Q: What does HSE06 give for CoCuCrS4 in P222 (remark: doubtful: it includes the strain energy of another functional's geometry)?
A: The mixing energy relative to Cu2CrS4 and Co2CrS4 in the P-42m structure is -34.33 meV per atom.